Simulation summary

ωB97M-V//ωB97X-D3(BJ) run on gaseous Ti(NEtMe)2⁺, rearranged, cation of: bis(ethylmethylamido)titanium finished: spin multiplicity of the ground state = 2
ωB97M-V//ωB97X-D3(BJ) run on gaseous WBr3, name: tungsten tribromide finished: spin multiplicity of the ground state = 4